Calculated properties

Q: What does PBE give for Pb2BiNbO6 in Amm2 (-1% uniaxial strain along [001]) (remark: doubtful: the k-points may have missed a band edge, or a crossing of bands)?
A: The hole mass (harmonic mean over directions) is 1.053 m_e.

Q: What does PBE give for LaYTaNbO8 in P2 (+1.5% biaxial strain in the (001) plane)?
A: The hole mass (harmonic mean over directions) is 1.868 m_e, the energy relative to the unstrained cell is 3.864 meV/atom and the mean in-plane stress, positive in tension is 3.046 GPa.

Task: estimate the PBEsol result for Sn2BiKO6 in P4/mmm (remark: doubtful).
Answer: hole mass (harmonic mean over directions) 1.573 m_e

Q: What does LDA give for MgI2O6 in P21 (strained +4.5% in shear between [010] and [001]) (remark: doubtful)?
A: The hole mass (harmonic mean over directions) is 2.236 m_e.

Task: estimate the PBE+D3(BJ) result for SnSiO4 in P2 (uniaxial [100] strain of +3%, laterally clamped).
Answer: hole mass (harmonic mean over directions) 4.098 m_e

Task: estimate the PBE result for Pb2LiCsCl6 in P4/mmm (at 1.5 GPa).
Answer: hole mass (harmonic mean over directions) 0.239 m_e

Task: estimate the GFN1-xTB (tight binding) result for B4SbP3 in P-43m (biaxial ε_∥ = +2%, (110) plane).
Answer: hole mass (harmonic mean over directions) 0.200 m_e, energy relative to the unstrained cell 10.95 meV/atom and mean in-plane stress, positive in tension 6.520 GPa

Q: What does PBE give for TiAl2PbO6 in P4/mmm (at 2.5 GPa) (remark: doubtful)?
A: The hole mass (harmonic mean over directions) is 2.259 m_e.

Task: estimate the PBEsol result for Ba2ZrTiO6 in P4/mmm (+3% uniaxial strain along [110]).
Answer: hole mass (harmonic mean over directions) 1.281 m_e, energy relative to the unstrained cell 9.147 meV/atom and uniaxial stress, positive in tension 7.335 GPa

Task: estimate the PBEsol result for SnTiCs4Cl12 in P4/mmm (at 2 GPa) (remark: doubtful).
Answer: hole mass (harmonic mean over directions) 1.455 m_e

Q: What does vdW-DF-cx give for rhombohedral barium metatitanate (biaxial ε_∥ = +1.2%, (0001) plane)?
A: The hole mass (harmonic mean over directions) is 1.329 m_e, the energy relative to the unstrained cell is 3.914 meV/atom and the mean in-plane stress, positive in tension is 3.935 GPa.

Task: estimate the rev-vdW-DF2 result for Pd3P2S8 (palladium thiophosphate) in P-3m1 (biaxial ε_∥ = -0.5%, (0001) plane).
Answer: hole mass (harmonic mean over directions) 1.169 m_e

Q: What does TPSS give for MgLaInO4 in I4mm?
A: The hole mass (harmonic mean over directions) is 2.006 m_e.

Q: What does PBEsol give for ZnCdSi2O6 in R3 (biaxial ε_∥ = +3%, (0001) plane) (remark: doubtful)?
A: The hole mass (harmonic mean over directions) is 3.635 m_e.

Task: estimate the PBE+U result for NaMnF3 (sodium trifluoromanganate) in Pm-3m (remark: doubtful).
Answer: hole mass (harmonic mean over directions) 3.122 m_e

Task: estimate the PBEsol result for AlGa2InAs4 in P-4m2 (-2.4% strain applied along the [100] axis).
Answer: hole mass (harmonic mean over directions) 0.069 m_e, energy relative to the unstrained cell 4.459 meV/atom and uniaxial stress, positive in tension -2.516 GPa

Task: estimate the WC result for Mo2W2S7Se in Pm (-3% strain applied along the [010] axis).
Answer: hole mass (harmonic mean over directions) 0.766 m_e

Q: What does PBE+D3 give for Janus SnSSe in P3m1 (+3.6% uniaxial strain along [11-20], other dimensions held)?
A: The hole mass (harmonic mean over directions) is 0.842 m_e, the energy relative to the unstrained cell is 9.672 meV/atom and the uniaxial stress, positive in tension is 3.345 GPa.

Q: What does GLLB-SC give for Ga2In6Se5S3 in P3m1 (+3% strain applied along the [1-100] axis)?
A: The hole mass (harmonic mean over directions) is 0.226 m_e.

Task: estimate the PBEsol result for ZnCdGe2O6 in R3 (same cell size and shape as CdZnSn2O6) (remark: doubtful).
Answer: hole mass (harmonic mean over directions) 1.961 m_e

Task: estimate the WC result for orthorhombic magnesium silicon nitride (strained +1.2% in shear between [001] and [010]).
Answer: hole mass (harmonic mean over directions) 1.380 m_e

Q: What does PBE give for AlGa2ScO6 in R3 (strained +2.4% in shear between [11-20] and [1-100])?
A: The hole mass (harmonic mean over directions) is 2.019 m_e, the energy relative to the unstrained cell is 1.728 meV/atom and the shear stress is 2.265 GPa.

Q: What does PBEsol give for NbPb2LaO6 in Pmm2 (remark: doubtful)?
A: The hole mass (harmonic mean over directions) is 0.975 m_e.

Task: estimate the PBE result for SnTiPb2O6 in P4/mmm.
Answer: hole mass (harmonic mean over directions) 0.484 m_e